ZnPbMg₂S₄ (space group P3m1, trigonal) by DFT-r2SCAN → formation energy per atom -1.14 eV/atom
SrBaSbCl (space group R3m, rhombohedral) by DFT-r2SCAN → bulk modulus B0 23 GPa